| formula | symmetry | case | functional | result |
|---|---|---|---|---|
| open-framework Si (Si24) | Cmcm | -1.6% uniaxial strain along [010] | HSE | largest Si–ligand distance in the first coordination shell 2.378 Å; average Poisson strain 0.351 % |
| Sn2Si3 | Imm2 | at 1.5 GPa | r²SCAN | largest Si–ligand distance in the first coordination shell 2.574 Å; volume change -2.067 % |